{"compound": "N-terminated rock-salt TaN(111) / C54 TiSi2(001) junction", "system": "listed from the bottom up, matched at 7:3 surface cells, strained by up to 0.3%, each crystal's close-packed rows turned from the last one's by 18°, with a the shortest axis and c the longest", "method": "r2SCAN", "remark": "an idealized interface; a layer is distorted or partly rebuilt", "net charge per unit area of the bottom TaN from Bader analysis [e/nm²]": -7.5, "net Bader charge per unit area of the upper TiSi2 [e/nm²]": 7.5}